F on C's site in 4H-SiC in P63mc (4H polytype, hexagonal (h) C site, neutral, 1 unpaired electron, F relaxed off the site) was studied in HSE06 (partly with r²SCAN force constants) + T-matrix (remark: not checked against measurements; leaves out scattering by the defect's spin or reorientation; from a small supercell, whose images affect the defect strongly; rough, as a distortion around the defect is nearly unstable), where its resonant phonon-scattering frequency equals 3.8 THz.